Calculated properties

DFT (PBE) run on monoclinic Ni3RuPt2 in No. 12 finished: average DOS within approximately ±0.4 eV of the Fermi level = 1.490 states/eV per atom, spin polarization around the Fermi energy = -17.72 %, largest atomic spin magnetic moment = 0.557 μ_B
DFT (PBE) run on hexagonal molybdenum mononitride in No. 194, W replacing Mo (W_Mo) (site 1 of 2), 1 in 16 finished: average DOS within approximately ±0.4 eV of the Fermi level = 0.441 states/eV per atom
DFT (PBE) run on rhombohedral InGaNSb in No. 160, neutral Ga antisite on the In site (Ga_In), 28-atom cell finished: average DOS within approximately ±0.4 eV of the Fermi level = 0.245 states/eV per atom
DFT (PBE) run on hexagonal WC in P-6m2, neutral O interstitial, 36-atom cell (remark: doubtful: the average over energy may be far from the value at the Fermi level itself, and can even change the other way) finished: average DOS within approximately ±0.4 eV of the Fermi level = 0.162 states/eV per atom
DFT (PBE) run on orthorhombic zirconium diphosphide in No. 62 finished: average DOS within approximately ±0.4 eV of the Fermi level = 0.174 states/eV per atom
WC run on cubic VZn3 in No. 221 finished: average DOS within approximately ±0.4 eV of the Fermi level = 0.499 states/eV per atom
DFT (PBEsol) run on monoclinic Hf4Ti3IrSi8 in No. 6 finished: average DOS within approximately ±0.4 eV of the Fermi level = 0.447 states/eV per atom
DFT (PBEsol) run on triclinic HfTiV2O8 in No. 1 finished: average DOS within approximately ±0.4 eV of the Fermi level = 0.400 states/eV per atom, spin polarization around the Fermi energy = 94.84 %, largest atomic spin magnetic moment = 1.065 μ_B, ΔE_mix vs. Pc HfVO4 and Pc TiVO4 = 18.39 meV/atom
rev-vdW-DF2 run on monoclinic NbW2GeSi5 in No. 8, neutral Ge antisite on the W site (Ge_W) (next to 2 Ge and 8 Si), 27-atom cell finished: average DOS within approximately ±0.4 eV of the Fermi level = 0.266 states/eV per atom
DFT-LDA run on hexagonal Ti6SeS5 in No. 187 (remark: doubtful: the average over energy may be far from the value at the Fermi level itself, and can even change the other way) finished: average DOS within approximately ±0.4 eV of the Fermi level = 0.577 states/eV per atom
DFT (PBE) run on φ-AgIn2, neutral interstitial N (N_i), 24-atom cell finished: average DOS within approximately ±0.4 eV of the Fermi level = 0.396 states/eV per atom
r²SCAN+SOC run on hexagonal NbW2MoS8 in No. 187, neutral W interstitial (W_i), 36-atom cell (remark: doubtful: the cells may differ in a second way, such as a distortion that only some of them made, so their differences needn't come from the stated change) finished: average DOS within approximately ±0.4 eV of the Fermi level = 0.353 states/eV per atom